Crystal & Space group & Case & Theory & Result \\
\hline
PtGe$_2$ & Pnnm & - & DFT (r2SCAN) & density of states within about 0.2 eV of the Fermi level 0.349 states/eV per atom; shear modulus (Hill average) 60.53 GPa; Young's modulus (Hill average) 156.9 GPa; Poisson's ratio (Hill average) 0.296; longitudinal speed of sound in a polycrystal 4.428 km/s; transverse speed of sound in a polycrystal 2.384 km/s \\
PdPtSi$_2$ & P4mm & - & DFT (LDA) & density of states within about 0.2 eV of the Fermi level 0.175 states/eV per atom; mean Fermi velocity 7.686 10⁵ m/s \\
VGaO2 & R-3m & - & r²SCAN+rVV10 & density of states within about 0.2 eV of the Fermi level 0.649 states/eV per atom; mean Fermi velocity 3.045 10⁵ m/s \\
NbIrGa$_5$ & P4/mmm & at a pressure of 10 GPa & DFT (PBEsol) & density of states within about 0.2 eV of the Fermi level 0.447 states/eV per atom \\
TaCr2InB4 & Pmmm & - & DFT (r2SCAN) & density of states within about 0.2 eV of the Fermi level 0.450 states/eV per atom \\
Zr$_2$Pd$_7$ & C2/m & - & DFT (PBEsol) & density of states within about 0.2 eV of the Fermi level 0.567 states/eV per atom \\
CeCu2Sn2 & I4/mmm & - & hybrid DFT (HSE06) & density of states within about 0.2 eV of the Fermi level 0.255 states/eV per atom; spin polarisation near the Fermi level -1.32 %; largest spin moment on one atom 1.007 μB \\
blue gold (AuIn$_2$) & - & - & DFT (PBEsol) & density of states within about 0.2 eV of the Fermi level 0.350 states/eV per atom; mean Fermi velocity 11.32 10⁵ m/s; shear modulus (Hill average) 22.07 GPa; Young's modulus (Hill average) 59.93 GPa; elastic constant C11 94.84 GPa; elastic constant C12 57.74 GPa \\
LaY$_3$Ag$_2$ & P4/mmm & uniaxial strain ∥ [110]: +1.2% & DFT (r2SCAN) & density of states within about 0.2 eV of the Fermi level 1.046 states/eV per atom; energy relative to the unstrained cell 0.714 meV/atom; uniaxial stress, positive in tension 0.683 GPa \\
Y$_3$Co$_2$Pb$_3$ & C2/m & using the Y$_3$Co$_2$Sn$_3$ cell parameters & DFT (r2SCAN) & density of states within about 0.2 eV of the Fermi level 0.625 states/eV per atom \\
AgAl$_4$ & R$\bar{3}$m & uniaxial strain ∥ [1$\bar{1}$00]: -3.6% & hybrid DFT (HSE06) & density of states within about 0.2 eV of the Fermi level 0.260 states/eV per atom; energy relative to the unstrained cell 9.578 meV/atom; uniaxial stress, positive in tension -5.362 GPa \\
ScAgNiGa & P6$_3$mc & - & DFT (r2SCAN) & density of states within about 0.2 eV of the Fermi level 0.523 states/eV per atom \\
NbMo$_2$S$_3$Se$_3$ & P3m1 & uniaxial strain ∥ [1$\bar{1}$00]: +0.5% & r²SCAN+rVV10 & density of states within about 0.2 eV of the Fermi level 0.304 states/eV per atom \\
TiSe2 & P63mc & -1.6% biaxial strain in the (0001) plane & r²SCAN+D3(BJ) & density of states within about 0.2 eV of the Fermi level 0.272 states/eV per atom; energy relative to the unstrained cell 5.938 meV/atom; mean in-plane stress, positive in tension -2.354 GPa \\
Ba4AsS3 & Pm-3m & - & PBEsol+D3(BJ)+SOC & density of states within about 0.2 eV of the Fermi level 0.516 states/eV per atom \\
anti-CdI2-type Ti2O & P-3m1 & -3% uniaxial strain along [1-100], other dimensions held & DFT (r2SCAN) & density of states within about 0.2 eV of the Fermi level 0.323 states/eV per atom; mean Fermi velocity 4.162 10⁵ m/s; energy relative to the unstrained cell 13.78 meV/atom; uniaxial stress, positive in tension -11.92 GPa \\